formula & symmetry & method & formation energy [eV per atom] \\
\hline
GaAlS$_{3}$ (gallium aluminum sulfide) & Pnma, #62 & HSE06 hybrid DFT & -1.0 \\
Ir$_{2}$O$_{3}$ (iridium oxide) & Ia$\bar{3}$, #206 & r2SCAN meta-GGA & -0.4 \\
CaYNiF7 & P21 & r2SCAN+U & -3.7 \\
LaBiSbO$_{6}$ & P2$_{1}$/c, #14 & r2SCAN+rVV10 & -2.1 \\
EuPtTiTe$_{5}$ (europium platinum titanium telluride) & P2$_{1}$/m, #11 & r2SCAN meta-GGA & -0.8 \\
Na$_{3}$Si$_{2}$NH$_{4}$F$_{20}$ & P1, #1 & r2SCAN meta-GGA & -2.3 \\
FeGaAl & Cm & r2SCAN meta-GGA & -0.1 \\
BaYO(BO3) & P-6 & r2SCAN meta-GGA & -3.3 \\
WBeB (tungsten beryllium boride) & Cmcm, #63 & r2SCAN meta-GGA & -0.1 \\
SrCrCoPdP$_{3}$ & Cmc2$_{1}$, #36 & r2SCAN meta-GGA & -0.6 \\
CsCoFeO4 & Cm & HSE06 hybrid DFT & -1.4 \\
ZnHfN (zinc hafnium nitride) & P3, #143 & r2SCAN meta-GGA & -1.2 \\
Ba$_{2}$PF & Pnma, #62 & r2SCAN meta-GGA & -2.3 \\
InB (indium boride) & C2/m, #12 & r2SCAN meta-GGA & 0.0 \\
La2MoO5 & Pnma & r2SCAN meta-GGA & -3.1 \\
Y4O5 & C2 & r2SCAN meta-GGA & -3.5 \\